α-cristobalite SiO₂(101) surface with 4.9 single silanol groups per nm², C atom (in C11H13Hf; bonded to H, 2 C and Hf; one of 10 alike) of the adsorbed product of the step O-H* + HfCp2Me2 → O-Hf(C5H5)2Me* + CH4, adsorbed at an areal density of 0.61/nm²
functional: r2SCAN ΔSCF on r2SCAN+rVV10 geometries
remark: its lab check passed, but had no case like this; the product may have lower forms
C 1s XPS binding energy referred to the vacuum level of the surface before adsorption and calibrated to a single measured peak: 290.17 eV